Crystal  Space group  System  experimental value  Method  Remark  Result
aluminum antimonate (AlSbO₄)  C222₁, No. 20  at 1.5 GPa  -  PBE  -  atomic volume 16.4 Å³/atom
CdZnLi₂P₂  P4̄m2, No. 115  -  -  PBE  -  calculated smallest valence-to-conduction band gap at the same k-point 0.954 eV
SbNi₂AlO₆  R3, No. 146  +2% biaxial strain in the (0001) plane  -  PBE  -  atomic volume 10.5 Å³/atom
FeBi₂LaO₆  R3, No. 146  -  -  HSE06  -  calculated bandgap 3.08 eV
HgPb₃Se₄  R3̄m, No. 166  -  -  GFN1-xTB (tight binding)  -  bulk modulus B 88 GPa
NiFe₃B₂  Cmcm, No. 63  -1% biaxial strain in the (001) plane  -  LDA  -  electronic density of states near the Fermi level (within about 0.4 eV) 0.721 states/eV per atom; spin polarization near EF -25.29 %; max. atomic spin moment ms 2.149 Bohr magnetons
Pb₃SSe₂  C2/m, No. 12  -  -  HSEsol  -  calculated bandgap 0.72 eV
LaIn₃  P4/mmm, No. 123  on the lattice of Li3La  -  PBE  -  isotropic shear modulus μ (Hill approximation) 25.18 GPa; Young's modulus (Voigt–Reuss–Hill average) 65.56 GPa; c11 104.4 GPa; c12 75.43 GPa; c13 29.83 GPa; c33 60.58 GPa
ordered Hf₀.₃₇₅Ti₀.₆₂₅N  Pmmm, No. 47  -  -  PET-OMAD-S (machine-learned potential)  -  isotropic shear modulus μ (Hill approximation) 154.8 GPa; Young's modulus (Voigt–Reuss–Hill average) 387.7 GPa; polycrystalline Poisson's ratio ν (Hill average) 0.252; polycrystalline longitudinal sound velocity 7.191 km s⁻¹; vt (polycrystal) 4.141 km s⁻¹; Debye temperature from elastic wave velocities 631.4 K
ZnCdMg₂Se₄  P3m1, No. 156  -  -  PBEsol  -  c13 36.52 GPa; c33 86.88 GPa; c44 13.96 GPa; polycrystalline Poisson's ratio ν (Hill average) 0.357; polycrystalline longitudinal sound velocity 4.109 km s⁻¹; vt (polycrystal) 1.940 km s⁻¹
ZrTiSr₂O₆  I4/m, No. 87  -  -  PBEsol  -  enthalpy of formation -3.31 eV/atom
ordered In₀.₅Al₀.₅P  P3m1, No. 156  -  -  PBEsol  -  atomic volume 22.8 Å³/atom
BaAl2HfO6  P4/mmm  at 5 GPa  -  PBE  -  atomic volume 10.5 Å³/atom
Ti3TaSi8  Cm  +3.6% uniaxial strain along [010]  -  PBEsol  -  calculated bandgap 0.00 eV
Zr₃CN₂  Immm, No. 71  -  -  LDA  -  electronic density of states near the Fermi level (within about 0.2 eV) 0.286 states/eV per atom
Sc₅GaN₆  P6̄m2, No. 187  -  -  PBEsol  -  harmonic mean of the directional hole effective masses 0.306 m_0; isotropic shear modulus μ (Hill approximation) 69.64 GPa; Young's modulus (Voigt–Reuss–Hill average) 184.0 GPa; polycrystalline Poisson's ratio ν (Hill average) 0.321; polycrystalline longitudinal sound velocity 8.050 km s⁻¹
ZnHgCd₂S₄  P3m1, No. 156  -1% uniaxial strain along [11-20]  -  Stillinger-Weber (force field)  -  atomic volume 23.4 Å³/atom
SnGe₂Se₃  P3̄m1, No. 164  +1% biaxial strain in the (0001) plane, other dimensions held  -  PBE  -  average nearest-neighbor distance ⟨dNN⟩ 2.896 Å; shortest Sn nearest-neighbour distance 3.013 Å; longest Sn–X distance (X = first-shell neighbor) 3.013 Å
β-hafnium molybdate  C2/c, No. 15  +1% biaxial strain in the (001) plane  -  PBEsol  -  longest O–X distance (X = first-shell neighbor) 2.388 Å; ε⊥ (normal to the (001) plane) -0.704 %
antimony selenide (Sb₂Se₃)  Pnma, No. 62  -1.5% uniaxial strain along [001]  unstrained Sb2Se3 (orthorhombic, Pnma): band gap = 1.2 eV  HSE06@PBE  -  calculated bandgap 1.14 eV
Cs2MoNaF6  Fm-3m  +2.4% biaxial strain in the (111) plane, other dimensions held  -  PBEsol  -  max. atomic spin moment ms 2.524 Bohr magnetons
NaBrF2  R-3m  on the lattice of NaIF2  -  PBEsol  -  calculated smallest valence-to-conduction band gap at the same k-point 3.055 eV
Ba2PCl  R-3m  +1.5% biaxial strain in the (10-10) plane  -  HSE06@PBE  -  calculated smallest valence-to-conduction band gap at the same k-point 1.837 eV
CdZnTe2  P3m1  -  -  PBEsol  doubtful  static dielectric constant κ 11.6